* Ba2PdGa4Ge3 [P-4m2, No. 115]: r²SCAN 5d-projected local density of states at the Fermi level per eV per barium atom 0.38, 4d-projected local density of states at the Fermi level per eV per palladium atom 0.18, 4s-projected local density of states at the Fermi level per eV per gallium atom 0.094, 4p-projected local density of states at the Fermi level per eV per gallium atom 0.26, 4s-projected local density of states at the Fermi level per eV per germanium atom 0.058, 4p-projected local density of states at the Fermi level per eV per germanium atom 0.16
* Fe5Co3 [I4/mmm, No. 139]: r²SCAN 3d-projected local density of states at the Fermi level per eV per iron atom 0.16, 3d-projected local density of states at the Fermi level per eV per cobalt atom 0.15
* Cu2Au5Al2 [P1, No. 1]: r²SCAN 3d-projected local density of states at the Fermi level per eV per copper atom 0.097, 5d-projected local density of states at the Fermi level per eV per gold atom 0.081, 3p-projected local density of states at the Fermi level per eV per aluminum atom 0.35
* Eu2PBr [R-3m]: r²SCAN+rVV10 5d-projected local density of states at the Fermi level per eV per europium atom 0.058, 4f-projected local density of states at the Fermi level per eV per europium atom 0.70, 3p-projected local density of states at the Fermi level per eV per phosphorus atom 0.051, 4p-projected local density of states at the Fermi level per eV per bromine atom 0.015